Task: estimate the r2SCAN result for Mo2 Sn1 V3 (space group No. 65).
Answer: DOS within ~0.4 eV of EF 0.832 states/eV per atom and Mo5Sn–V5Sn mixing energy (Cmmm endmembers as reference) -109.4 meV atom⁻¹

Q: What does M06-SX give for gold at the nickel position (Au_{Ni}) in 2H-BaNiO3 (space group No. 194) (substitution level 1/6) (remark: doubtful)?
A: The computed largest eigenvalue gap in the neighborhood of the Fermi level is 1.779 eV.

Q: What does r²SCAN+rVV10 give for the (11-20) surface of Co1 Fe1 Ni2 (space group No. 164) (3.7 Å thin film)?
A: The DOS within ~0.2 eV of EF is 0.905 states/eV per atom, the spin polarization near the Fermi level is -67.16 % and the max. atomic spin moment ms is 3.177 μB.

Q: What does HSE06 give for the (110) surface of Co3 Mo1 Ti4 (space group No. 123) (8.5 Å thin film)?
A: The computed VBM–CBM gap is 0.00 eV.

Task: estimate the optB88-vdW result for Au5 Cu1 Sn6 (space group No. 162).
Answer: DOS within ~0.4 eV of EF 0.360 states/eV per atom

Q: What does LDA give for the (001) surface of Ge1 Ir1 La1 (space group No. 198) (12.9 Å thin film) (remark: doubtful: it includes the strain energy of another functional's geometry)?
A: The specific surface energy is 1.41 J/m^2.

Q: What does r²SCAN+SOC give for a neutral lanthanum-on-zinc antisite defect (La_{Zn}) in Ga3 La1 Zn1 (space group No. 2) (30-atom cell, μi = μi(pure element)) (remark: doubtful: it includes the strain energy of another functional's geometry)?
A: The E_form is 0.15 eV.

Task: estimate the HISS result for a neutral Mg-on-Pb antisite (site 2 of 2) in MgPb2SnTe4 (space group P2/m) (32-atom cell).
Answer: computed largest eigenvalue gap in the neighborhood of the Fermi level 0.635 eV and computed electronic gap between occupied and empty levels 0.635 eV